First-principles data

Q: What does harmonic transition-state theory on optB88-vdW//rev-vdW-DF2 give for AlH(CH3)F* → AlH(CH3)* + F* on the Al-terminated Al3Ta(110) surface (remark: the same calculation in rev-vdW-DF2 missed its lab check on barriers)?
A: The log10 of the forward rate coefficient in s⁻¹ at 200 °C is 6.6, the log10 of the forward rate coefficient in s⁻¹ at 300 °C is 7.9, the log10 of the forward rate coefficient in s⁻¹ at 400 °C is 8.8, the log10(k_rev/s⁻¹) at 300 °C, per site at unit coverages is 13.1 and the common logarithm of the reaction probability per molecule striking the surface from the gas at 300 °C is 0.0.

Task: estimate the harmonic transition-state theory on optB88-vdW//rev-vdW-DF2 result for CCCC* → 2 C2* on Al/Ir-terminated IrAl(110) (remark: the same calculation in rev-vdW-DF2 missed its lab check on barriers).
Answer: log10 of the forward rate coefficient in s⁻¹ at 200 °C -0.9, log10 of the forward rate coefficient in s⁻¹ at 300 °C 1.5, log10 of the forward rate coefficient in s⁻¹ at 400 °C 3.2 and log10(k_rev/s⁻¹) at 300 °C, per site at unit coverages -4.5

Q: What does harmonic transition-state theory on rev-vdW-DF2 give for Ti(NH)I3* dissociation into TiI3* and NH* on the N/Ti-terminated TiN(100) surface (remark: this method missed its lab check on barriers)?
A: The log10 of the forward rate coefficient in s⁻¹ at 200 °C is -14.4, the log10 of the forward rate coefficient in s⁻¹ at 300 °C is -9.5, the log10 of the forward rate coefficient in s⁻¹ at 400 °C is -6.1 and the log10(k_rev/s⁻¹) at 300 °C, per site at unit coverages is 7.2.

Q: What does harmonic transition-state theory on optB88-vdW//rev-vdW-DF2 give for the reaction cod* → cyclo[CCH2CH2CHCHCH2CH2CH]* + H* on Ir(111) (cod: 1,5-cyclooctadiene) (remark: the same calculation in rev-vdW-DF2 missed its lab check on barriers)?
A: The log10 of the forward rate coefficient in s⁻¹ at 200 °C is 11.3, the log10 of the forward rate coefficient in s⁻¹ at 300 °C is 11.5, the log10 of the forward rate coefficient in s⁻¹ at 400 °C is 11.7, the log10(k_rev/s⁻¹) at 300 °C, per site at unit coverages is 7.5 and the common logarithm of the reaction probability per molecule striking the surface from the gas at 300 °C is 0.0.

Q: What does harmonic transition-state theory on RPBE//rev-vdW-DF2 give for Al(C2H5)I dissociation into AlI and C2H5 on the Al-terminated (110) surface of γ-TiAl?
A: The log10 of the forward rate coefficient in s⁻¹ at 200 °C is 7.7, the log10 of the forward rate coefficient in s⁻¹ at 300 °C is 8.5, the log10 of the forward rate coefficient in s⁻¹ at 400 °C is 9.0 and the log10(k_rev/s⁻¹) at 300 °C, per site at unit coverages is 10.3.

Task: estimate the harmonic transition-state theory on RPBE//rev-vdW-DF2 result for the loss of one F atom from adsorbed CF3 to the Co(0001) surface, leaving CF2* and F*.
Answer: log10 of the forward rate coefficient in s⁻¹ at 200 °C 9.8, log10 of the forward rate coefficient in s⁻¹ at 300 °C 10.4, log10 of the forward rate coefficient in s⁻¹ at 400 °C 10.8 and log10(k_rev/s⁻¹) at 300 °C, per site at unit coverages 6.1

Q: What does harmonic transition-state theory on r2SCAN+rVV10//rev-vdW-DF2 give for the reaction Ru(PhEt)(chd)* + O* → Ru(cyclo[CH2CHCHCHCHCH])(PhEt)* + OH* on Ru(0001) precovered with 5.0 O per nm² (1.59 nm² cell, PhEt: ethylbenzene, chd: 1,3-cyclohexadiene) (remark: the same calculation in rev-vdW-DF2 missed its lab check on clean surfaces' barriers; may be too fast, as any rise to the separated fragments isn't counted)?
A: The log10(kf/s⁻¹) at 200 °C, per site at unit coverages is -8.6, the log10(kf/s⁻¹) at 300 °C, per site at unit coverages is -4.7 and the log10(kf/s⁻¹) at 400 °C, per site at unit coverages is -2.0.

Task: estimate the harmonic transition-state theory on RPBE//rev-vdW-DF2 result for the reaction Al(N(CH3)2)2Cl* → Al(N(CH3)2)2* + Cl* on Al-terminated θ-CuAl2(001).
Answer: log10 of the forward rate coefficient in s⁻¹ at 200 °C 8.9, log10 of the forward rate coefficient in s⁻¹ at 300 °C 9.8, log10 of the forward rate coefficient in s⁻¹ at 400 °C 10.5, log10(k_rev/s⁻¹) at 300 °C, per site at unit coverages 11.3 and common logarithm of the reaction probability per molecule striking the surface from the gas at 300 °C -0.1

Task: estimate the harmonic transition-state theory on rev-vdW-DF2 result for the reaction HMe-amd* → Me-amd* + H* on Al-terminated RuAl(100) (HMe-amd: N,N'-dimethylacetamidine, Me-amd: N,N'-dimethylacetamidinate) (remark: this method missed its lab check on barriers).
Answer: log10 of the forward rate coefficient in s⁻¹ at 200 °C 6.3, log10 of the forward rate coefficient in s⁻¹ at 300 °C 7.7, log10 of the forward rate coefficient in s⁻¹ at 400 °C 8.7, log10(k_rev/s⁻¹) at 300 °C, per site at unit coverages -0.6 and common logarithm of the reaction probability per molecule striking the surface from the gas at 300 °C 0.0

Task: estimate the harmonic transition-state theory on r2SCAN+rVV10//rev-vdW-DF2 result for the reaction Co(EtCp)* + H* → Co* + EtCpH* on Si-terminated CoSi2(111) (EtCpH: 1-ethylcyclopentadiene) (remark: the same calculation in rev-vdW-DF2 missed its lab check on barriers; the saddle is only one stage's, and another may be higher; DFT didn't follow the whole path; the saddle is mainly another motion than the bond's breaking).
Answer: log10(kf/s⁻¹) at 200 °C, per site at unit coverages -12.3, log10(kf/s⁻¹) at 300 °C, per site at unit coverages -7.9, log10(kf/s⁻¹) at 400 °C, per site at unit coverages -4.8 and log10(k_rev/s⁻¹) at 300 °C, per site at unit coverages 2.4

Q: What does harmonic transition-state theory on optB88-vdW//rev-vdW-DF2 give for the reaction BF* + H* → HF* + B* on Rh(211) (remark: the same calculation in rev-vdW-DF2 missed its lab check on barriers)?
A: The log10(kf/s⁻¹) at 200 °C, per site at unit coverages is -7.7, the log10(kf/s⁻¹) at 300 °C, per site at unit coverages is -4.0, the log10(kf/s⁻¹) at 400 °C, per site at unit coverages is -1.5 and the log10(k_rev/s⁻¹) at 300 °C, per site at unit coverages is 8.6.

Task: estimate the harmonic transition-state theory on RPBE//rev-vdW-DF2 result for the loss of one O atom from adsorbed WOF4 to the W(110) surface, leaving WF4* and O*.
Answer: log10 of the forward rate coefficient in s⁻¹ at 200 °C 10.4, log10 of the forward rate coefficient in s⁻¹ at 300 °C 10.7, log10 of the forward rate coefficient in s⁻¹ at 400 °C 11.0, log10(k_rev/s⁻¹) at 300 °C, per site at unit coverages 2.6 and common logarithm of the reaction probability per molecule striking the surface from the gas at 300 °C 0.0

Q: What does harmonic transition-state theory on RPBE//rev-vdW-DF2 give for the loss of one H atom from adsorbed CH3CCH to the Mo(111) surface, leaving CH2CCH* and H*?
A: The log10 of the forward rate coefficient in s⁻¹ at 200 °C is 8.3, the log10 of the forward rate coefficient in s⁻¹ at 300 °C is 9.0, the log10 of the forward rate coefficient in s⁻¹ at 400 °C is 9.6, the log10(k_rev/s⁻¹) at 300 °C, per site at unit coverages is 4.9 and the common logarithm of the reaction probability per molecule striking the surface from the gas at 300 °C is 0.0.

Q: What does harmonic transition-state theory on optB88-vdW//rev-vdW-DF2 give for CH3CNCH3(a) → CH3NCCH2(a) + H(a) on NiAl(110)-Al/Ni (remark: the same calculation in rev-vdW-DF2 missed its lab check on barriers)?
A: The log10 of the forward rate coefficient in s⁻¹ at 200 °C is 2.4, the log10 of the forward rate coefficient in s⁻¹ at 300 °C is 4.2, the log10 of the forward rate coefficient in s⁻¹ at 400 °C is 5.4 and the log10(k_rev/s⁻¹) at 300 °C, per site at unit coverages is 5.6.

Task: estimate the harmonic transition-state theory on rev-vdW-DF2 result for *CHCHCHC decomposition to *CHCHC + *CH over the Si-terminated (021) facet of ZrSi2 (lattice constants c < a < b) (remark: this method missed its lab check on barriers).
Answer: log10 of the forward rate coefficient in s⁻¹ at 200 °C 0.2, log10 of the forward rate coefficient in s⁻¹ at 300 °C 2.5, log10 of the forward rate coefficient in s⁻¹ at 400 °C 4.1 and log10(k_rev/s⁻¹) at 300 °C, per site at unit coverages -3.9

Q: What does harmonic transition-state theory on optB88-vdW//rev-vdW-DF2 give for AlBrI(a) → AlI(a) + Br(a) on Al3Sc(111)-Al/Sc (remark: the same calculation in rev-vdW-DF2 missed its lab check on barriers)?
A: The log10 of the forward rate coefficient in s⁻¹ at 200 °C is 10.9, the log10 of the forward rate coefficient in s⁻¹ at 300 °C is 11.2, the log10 of the forward rate coefficient in s⁻¹ at 400 °C is 11.4 and the log10(k_rev/s⁻¹) at 300 °C, per site at unit coverages is 10.4.

Q: What does harmonic transition-state theory on rev-vdW-DF2 give for the reaction RhH(PF3)(a) → Rh(PF3)(a) + H(a) on RhSi(011) in the MnP structure with Si termination (axes b < a < c) (remark: this method missed its lab check on barriers)?
A: The log10 of the forward rate coefficient in s⁻¹ at 200 °C is 5.6, the log10 of the forward rate coefficient in s⁻¹ at 300 °C is 6.9, the log10 of the forward rate coefficient in s⁻¹ at 400 °C is 7.9 and the log10(k_rev/s⁻¹) at 300 °C, per site at unit coverages is 8.7.

Task: estimate the harmonic transition-state theory on RPBE//rev-vdW-DF2 result for CH3F* → CH3* + F* on the Si-terminated NiSi2(111) surface (remark: a structure isn't fully relaxed).
Answer: log10 of the forward rate coefficient in s⁻¹ at 200 °C 4.0, log10 of the forward rate coefficient in s⁻¹ at 300 °C 5.4, log10 of the forward rate coefficient in s⁻¹ at 400 °C 6.4, log10(k_rev/s⁻¹) at 300 °C, per site at unit coverages -14.9 and common logarithm of the reaction probability per molecule striking the surface from the gas at 300 °C -9.1

Q: What does harmonic transition-state theory on r2SCAN+rVV10//rev-vdW-DF2 give for the reaction MoO(NH2)Cl4* → MoO(NH2)Cl3* + Cl* on Mo/N-terminated β-Mo2N(001) (remark: the same calculation in rev-vdW-DF2 missed its lab check on barriers; may include the slab's own magnetism)?
A: The log10 of the forward rate coefficient in s⁻¹ at 200 °C is 9.9, the log10 of the forward rate coefficient in s⁻¹ at 300 °C is 10.4 and the log10 of the forward rate coefficient in s⁻¹ at 400 °C is 10.7.

Q: What does harmonic transition-state theory on r2SCAN+rVV10//rev-vdW-DF2 give for SiBrCl(ads) → SiBr(ads) + Cl(ads) on TiSi(210) (Si termination, b < c < a setting) (remark: the same calculation in rev-vdW-DF2 missed its lab check on barriers)?
A: The log10 of the forward rate coefficient in s⁻¹ at 200 °C is 10.3, the log10 of the forward rate coefficient in s⁻¹ at 300 °C is 10.8, the log10 of the forward rate coefficient in s⁻¹ at 400 °C is 11.1 and the log10(k_rev/s⁻¹) at 300 °C, per site at unit coverages is 10.9.

Q: What does harmonic transition-state theory on r2SCAN+rVV10//rev-vdW-DF2 give for SiBr3CH3* dissociation to SiBr3* and CH3* on the silicon-terminated hexagonal MoSi2(10-11) surface (remark: the same calculation in rev-vdW-DF2 missed its lab check on barriers)?
A: The log10 of the forward rate coefficient in s⁻¹ at 200 °C is -7.3, the log10 of the forward rate coefficient in s⁻¹ at 300 °C is -3.8, the log10 of the forward rate coefficient in s⁻¹ at 400 °C is -1.3 and the common logarithm of the reaction probability per molecule striking the surface from the gas at 300 °C is -16.2.

Task: estimate the harmonic transition-state theory on optB88-vdW//rev-vdW-DF2 result for the reaction O3* → O2* + O* on Ni(111) (remark: the same calculation in rev-vdW-DF2 missed its lab check on barriers; a stray imaginary mode, so a lower structure may lie near; it probably has a faster way to split; no saddle, as the path falls straight to the products).
Answer: log10 of the forward rate coefficient in s⁻¹ at 200 °C 7.1, log10 of the forward rate coefficient in s⁻¹ at 300 °C 8.1 and log10 of the forward rate coefficient in s⁻¹ at 400 °C 8.7

Task: estimate the harmonic transition-state theory on RPBE//rev-vdW-DF2 result for CH3CHCH2(a) → CH3CHCH(a) + H(a) on CoSi(100)-Co/Si.
Answer: log10 of the forward rate coefficient in s⁻¹ at 200 °C 2.7, log10 of the forward rate coefficient in s⁻¹ at 300 °C 4.4, log10 of the forward rate coefficient in s⁻¹ at 400 °C 5.6, log10(k_rev/s⁻¹) at 300 °C, per site at unit coverages 5.2 and common logarithm of the reaction probability per molecule striking the surface from the gas at 300 °C -9.2

Task: estimate the harmonic transition-state theory on optB88-vdW//rev-vdW-DF2 result for Hf(NH2)I2(a) → Hf(NH)I2(a) + H(a) on HfN(100)-Hf/N (remark: the same calculation in rev-vdW-DF2 missed its lab check on barriers; the program warned about an electronic state; the barrier may be too low, as DFT didn't follow the whole path).
Answer: log10 of the forward rate coefficient in s⁻¹ at 200 °C 7.4, log10 of the forward rate coefficient in s⁻¹ at 300 °C 8.4, log10 of the forward rate coefficient in s⁻¹ at 400 °C 9.1 and log10(k_rev/s⁻¹) at 300 °C, per site at unit coverages 2.8

Q: What does harmonic transition-state theory on rev-vdW-DF2 give for the dissociation of adsorbed Ru(PF3)3 into adsorbed Ru(PF3)2 and adsorbed PF3 on the Ru/Si-terminated (110) surface of CsCl-type RuSi (remark: this method missed its lab check on barriers)?
A: The log10 of the forward rate coefficient in s⁻¹ at 200 °C is 2.8, the log10 of the forward rate coefficient in s⁻¹ at 300 °C is 4.5, the log10 of the forward rate coefficient in s⁻¹ at 400 °C is 5.7 and the log10(k_rev/s⁻¹) at 300 °C, per site at unit coverages is 4.9.

Q: What does harmonic transition-state theory on RPBE//rev-vdW-DF2 give for the loss of one H atom from adsorbed CHNH2 to the Cu(111) surface, leaving CNH2* and H*?
A: The log10 of the forward rate coefficient in s⁻¹ at 200 °C is 4.6, the log10 of the forward rate coefficient in s⁻¹ at 300 °C is 6.1, the log10 of the forward rate coefficient in s⁻¹ at 400 °C is 7.1 and the log10(k_rev/s⁻¹) at 300 °C, per site at unit coverages is 7.3.